Simulation summary

| crystal | space group | system | theory | result |
|---|---|---|---|---|
| Zr2CTe2 | P-3m1 | - | r2SCAN+rVV10 | magnetic moment per atom 0.0 μB/atom |
| Ca(SCN)2 | Immm | - | r²SCAN | calculated VBM–CBM gap 2.8 eV |
| SrMg6Cd2 | P4/mmm | (112) surface | r²SCAN | work function Φ 3.6 eV |
| SnS | Pnma | - | derived from a calculation of effective masses (r2SCAN on HSE06+D3's structure, without spin-orbit coupling) | in-plane m*h,min (r²SCAN) 0.17 m₀; r2SCAN in-plane hole effective mass anisotropy ratio (max/min) 1.4 |
| HfCs2Te3 | Cmcm | - | r2SCAN+rVV10 | magnetic moment per atom 0.0 μB/atom |
| V3K5F20 | P2_1/c | - | r2SCAN+rVV10 | magnetic moment per atom 0.0 μB/atom |
| W2BiLiO8 | C2 | - | GGA-PBEsol | average volume per atom 13 A^3/atom |
| Zn2Li | P6/mmm | - | r²SCAN | density 5.21 g/cc; E_coh per atom 1.67 eV atom⁻¹; N(EF) 0.253 per eV per atom |
| CaSr6H12Br2 | P-6 | - | r²SCAN | calculated VBM–CBM gap 4.2 eV |
| Li3NbO4 | P-43m | - | r²SCAN | magnetic moment per atom 0.0 μB/atom |
| Nb2K2Si3O12 | P2_13 | - | GGA-PBEsol | density 3.41 g/cc |
| RbSb3O4I2 | P1 | - | r²SCAN | density 5.01 g/cc; E_coh per atom 3.48 eV atom⁻¹ |
| CdSb8As | R-3m | - | r2SCAN+rVV10 | average volume per atom 28 A^3/atom |
| thenardite-type cadmium orthosilicate | - | - | a learned potential, quasi-harmonic to first order, on a structure that the potential relaxed and DFT didn't | orientationally averaged coefficient of linear thermal expansion α at room temperature from a machine-learned interatomic potential 8.3 ×10⁻⁶ K⁻¹; mean αL (ML potential, 300–1000 K) 9.5 ×10⁻⁶ K⁻¹; Grüneisen parameter γ at room temperature (MLIP) 1.28; MLIP-predicted isochoric thermal pressure coefficient at room temperature 3.15 MPa/K; αa(300 K) from a machine-learned interatomic potential 8.9 ×10⁻⁶ K⁻¹; linear thermal expansion coefficient along the b axis at room temperature from a machine-learned potential 13.3 ×10⁻⁶ K⁻¹ |
| Rh4BaNaAs4 | Cmmm | - | r2SCAN+rVV10 | solar absorptance of a flat surface 52 %; −Re(ε)/Im(ε) at a wavelength of 1550 nm 0.14; reflectivity at 1550 nm 61 %; ΔR between polarizations at 1550 nm 8 points |
| ordered Hf0.5Zr0.5C | P4/mmm | - | r²SCAN | magnetic moment per atom 0.0 μB/atom |
| BaCu2SeS | P4/nmm | - | r²SCAN | density 6.15 g/cc; E_hull (compound itself excluded from the hull) 33 meV/atom; E_coh per atom 4.12 eV atom⁻¹ |
| GaGe4SCl | R3m | - | vdW-DF3-opt2 | density 4.21 g/cc; N(EF) 0.018 per eV per atom |
| SrTiGe3 | P63/mmc | - | r²SCAN | density 5.58 g/cc; E_hull (compound itself excluded from the hull) 76 meV/atom; E_coh per atom 4.16 eV atom⁻¹; N(EF) 0.45 per eV per atom |
| CaRbAs | P4/nmm | - | r2SCAN+rVV10 | density 3.23 g/cc; E_hull (compound itself excluded from the hull) -90 meV/atom; E_coh per atom 3.08 eV atom⁻¹ |
| Pr3Ga5O12 | Pm | - | r²SCAN | highest value of the Brillouin figure n⁷p²/(ρv) 11.7 10⁻⁹ m² s/kg; dn_avg/dP 0.29 10⁻³ per GPa; stress-optical constant C_max 3.21 per TPa; highest AO figure of merit for longitudinal acoustic waves 0.69 10⁻¹⁵ s³/kg |
| ordered Rb0.5Na1.5Hg | P6/mmm | - | r²SCAN | density 4.47 g/cc; E_coh per atom 0.96 eV atom⁻¹; N(EF) 0.556 per eV per atom |
| ScAlMoO6 | P321 | - | r2SCAN+U | shear modulus 91 GPa; Young's modulus E 236 GPa |
| PtCaP | I4_1md | wavelength: 800, thickness: 10 | PBEsol, from the optical spectrum | free-carrier plasma frequency ωp 4.03 eV |
| ordered AlI1.5Br1.5 | P31m | - | rev-vdW-DF2 | formation energy -0.8 eV atom⁻¹ |
| PdK3F5 | C2/m | - | r2SCAN+rVV10 | density 3.30 g/cc; E_hull (compound itself excluded from the hull) 14 meV/atom; E_coh per atom 3.81 eV atom⁻¹ |
| GaPd2 | Pnma | - | r²SCAN | width of the photon-energy range with indefinite permittivity 0.00 eV; chroma C* 7; L* colour parameter 82; a* value 1; b* value 7; smallest principal value of ħω_p 3.53 eV |
| Zr2Re6Pt | Immm | - | time-dependent LDA | main EELS peak energy (TDDFT) 25.7 eV |
| Rb2TiF6 | P-3m1 | - | r2SCAN, of the electrons alone, at long wavelengths | refractive index n 1.506; birefringence 0.021 |
| caesium silver bismuth chloride (Cs2AgBiCl6) | P-3m1 | - | DD-r2SCANH with spin-orbit coupling | difference between the lowest direct and fundamental band gaps (E_dir − Eg) in DD-r2SCANH 0.11 eV |
| SnCaRb2F6 | R-3 | - | a symmetry test for piezoelectricity | maximum energy harvesting figure of merit e31,f²/ε 0.0 GPa; dh 0.0 pC/N; largest shear component of the piezoelectric tensor dij 0.0 pC/N; maximum thickness-shear electromechanical coupling coefficient k² 0.0 % |
| BaMg2P2 | P-3m1 | - | perturbation theory for the dielectric response (r2SCAN) | electronic dielectric constant used for the polaron calculation 7.24 |